Ni3CuAl4 (P4/mmm) was studied in SevenNet-0 (machine-learned potential), where its elastic constant C44 equals 38.18 GPa, its Poisson's ratio (Hill average) equals 0.392, its longitudinal speed of sound in a polycrystal equals 5.632 km/s, its transverse speed of sound in a polycrystal equals 2.378 km/s and its elastic Debye temperature equals 345.7 K.